Calculated properties

AgCl7Rb2 (space group C2/m) | GGA-PBEsol | m_e* 0.77 mₑ
Ga2SSeTe (space group Cc) | HSE | m_e* 0.40 mₑ
ordered HfS1.75Se0.25 (space group Cm), 2D slab, 2-layer slab | r2SCAN+D3(BJ) (remark: doubtful) | m_e* 0.45 mₑ
Br2Pb3SeTe (space group P-1) | GGA-PBEsol | m_e* 0.25 mₑ
MgAg2SiTe4 (space group I-42m) | HSE | m_e* 0.15 mₑ
CN4Si3 (space group Pm) | GGA-PBEsol | m_e* 0.51 mₑ
AlCdCl4 (space group P-1), 2D slab, 1L | r2SCAN+D3(BJ) | m_e* 1.11 mₑ
Hf3S5Se3Ti (space group Cm), 2D slab, 2-layer slab | HSE06+D3(BJ) | m_e* 0.50 mₑ
Cd3Hg3Mg4S2Se8 (space group Pm) | TASK | m_e* 0.17 mₑ
Ga2Se3S2 (space group Cm) | GGA-PBEsol (remark: doubtful) | m_e* 0.23 mₑ
AsClSe (space group P3m1), 2D slab, 2-layer slab | rev-vdW-DF2 | m_e* 0.28 mₑ
CdHgSSe (space group Cm) | r²SCAN (remark: doubtful: the gap is so narrow that the bands may be inverted) | m_e* 0.04 mₑ
Ba2H2S (space group P-3m1) | r²SCAN | m_e* 0.70 mₑ
GaMgScSe4 (space group P222) | MGGAC | m_e* 0.50 mₑ
Cd4HgS4Te (space group Imm2) | GGA-PBEsol (remark: doubtful: the gap is so narrow that the bands may be inverted) | m_e* 0.05 mₑ
K4Pt2Se3Te (space group Cm) | MS-PBEl (remark: doubtful) | m_e* 0.49 mₑ
AsLi2S3SeTl (space group Cm) | HSE | m_e* 0.81 mₑ
Ta11NbSe48I4 (space group P2) | r²SCAN | m_e* 0.59 mₑ
CsKS (space group Pnma) | TASK | m_e* 0.63 mₑ
InN3O6Tl2 (space group C2) | MGGAC | m_e* 1.00 mₑ
GaH6Na3 (space group Fm-3m) | SG4 | m_e* 0.33 mₑ
As2MgSb2Si2Zn (space group C2) | PBEsol+U (remark: doubtful) | m_e* 0.08 mₑ
CaO12Sr3Zr4 (space group P-42m) | r²SCAN | m_e* 0.75 mₑ
Mg4Se2IBr3 (space group Cm) | r2SCAN+D3(BJ) (remark: doubtful) | m_e* 0.42 mₑ
Al2As3Ga2P (space group Pmm2) | GGA-PBEsol (remark: doubtful) | m_e* 0.16 mₑ
LiBeAs (space group P63mc) | GGA-PBEsol | m_e* 0.42 mₑ
BiBr6Rh (space group C2) | HISS | m_e* 1.40 mₑ
RbAuS2 (space group P4/mbm) | HSE12s | m_e* 0.63 mₑ
Cs3Pd2RbSe4 (space group Cm) | vdW-DF-cx | m_e* 0.87 mₑ
CaO5V2 (space group Cmcm) | GGA-PBEsol (remark: doubtful) | m_e* 2.69 mₑ
NbO12Sn2Ta3 (space group P1) | GGA-PBEsol (remark: doubtful) | m_e* 1.90 mₑ
YTaO4 (yttrium tantalate) (space group I4_1/amd) | GGA-PBEsol | m_e* 0.59 mₑ